Calculated properties

Compound & Symmetry & Case & Functional & Remark & Result \\
\hline
2H-WSe2 & P63/mmc, No. 194 & tungsten-site molybdenum next to an interstitial hydrogen atom, 2H polytype, at the measured lattice, charge +1, atom: Se with 2 W at 2.52 Å and 1 Mo at 2.53 Å, 2.5 Å from the defect & r²SCAN & - & Se Bader charge q (ground state) -0.51 e; change in Se Bader charge relative to the perfect crystal 0.03 e \\
T-phase (P4mm) PbZr0.5Ti0.5O3 (001) layer between two grounded Al (001) contacts & - & 16 cation planes thick, ending in (Zr,Ti)O2 below and PbO above, ordered alloy, fcc Al strained to fit the film, abrupt single-domain model, polarized toward the top interface & HSE06 band edges on the r2SCAN+rVV10 line-up & this method missed its lab check; an electrode reconstructed; carriers spilled into the film in r2SCAN+rVV10, so barriers and fields reflect a pinned band edge, not the interface & electron SBH at the interface on the tail side of the polarization vector 0.06 eV; electron Schottky barrier height with polarization pointing toward the interface 1.13 eV; EF − EV at the interface that the polarisation points away from 3.46 eV; Φp (P pointing toward the interface) 2.39 eV \\